First-principles data

| Crystal | System | Theory | Result |
|---|---|---|---|
| AlN | Mg–Zr complex (Mg_{Al}–Zr_{Al}), charge -1, spin 1/2, about Cs symmetry, nucleus: Al with 4 N at 1.83 to 1.90 Å, 3.13 Å from the atom with the most spin, mean of 2 alike | r²SCAN on HSE06 geometries | ²⁷Al nuclear quadrupole coupling constant (NQCC) 3.52 MHz; net unpaired spin inside the atomic Voronoi polyhedron 0.007 electrons |
| α-Al2O3 | Rh interstitial, charge +1, spin 1, about S6 symmetry, nucleus: Al with 6 O at 1.85 to 1.97 Å, 6.61 Å from the atom with the most spin, mean of 6 alike | HSE06 | ²⁷Al nuclear quadrupole coupling constant (NQCC) 2.13 MHz; quadrupolar asymmetry parameter η_Q 0.65; net unpaired spin inside the atomic Voronoi polyhedron 0.000 electrons |